SiO2 on fully strained Si0.75Ge0.25(001) (a∥ = a_Si), Si dangling bond (backed by two Si and one Ge, a model of the Pb1 centre) near the interface, 1.0 Å into the Si0.75Ge0.25 from interface 1, total charge 0, reaction: Si-Cl + H2O → Si-OH + HCl; DFT-r2SCAN (remark: one path at one site in one model; an end point may not be fully relaxed; not checked against measurements); relative energy of the initial configuration (zero: neutral passivated defect alone + gaseous H2O): -0.33 eV; relative energy of the transition structure (zero: neutral passivated defect alone + gaseous H2O): 0.84 eV; final-state energy EFS measured from the neutral passivated site and gas-phase H2O at infinite separation: 0.17 eV
interfacial Si dangling bond (O₂Si back-bonds) at the Si(111)/SiO2 interface, 1.4 Å into the amorphous SiO2 from interface 1, total charge 0, reaction: Si-H + H2O → Si-OH + H2; RPBE (remark: one path at one site in one model; not checked against measurements); relative energy of the initial configuration (zero: neutral passivated defect alone + gaseous H2O): 0.43 eV; relative energy of the transition structure (zero: neutral passivated defect alone + gaseous H2O): 2.01 eV; final-state energy EFS measured from the neutral passivated site and gas-phase H2O at infinite separation: 0.06 eV
Ga dangling bond back-bonded to three N atoms near the HfO2/GaN(0001) interface, 0.7 Å into the GaN from interface 1, the Ga face, (0001), of GaN against HfO2, total charge 0, reaction: Ga-H + H2O → Ga-OH + H2; DFT-r2SCAN (remark: one path at one site in one model; not checked against measurements); relative energy of the initial configuration (zero: neutral passivated defect alone + gaseous H2O): -0.24 eV; relative energy of the transition structure (zero: neutral passivated defect alone + gaseous H2O): 1.04 eV; final-state energy EFS measured from the neutral passivated site and gas-phase H2O at infinite separation: -0.24 eV
unsaturated Ga bond with As_2O back-bonds near the interface of Al2O3 on cation-terminated In0.5Ga0.5As(001), 0.5 Å into the In0.5Ga0.5As from interface 1, the upper cation-terminated (001) face of In0.5Ga0.5As against Al2O3, total charge 0, reaction: Ga-H + H2O → Ga-OH + H2; DFT-HSE06 (remark: one path at one site in one model; not checked against measurements); relative energy of the initial configuration (zero: neutral passivated defect alone + gaseous H2O): -0.14 eV; relative energy of the transition structure (zero: neutral passivated defect alone + gaseous H2O): 1.04 eV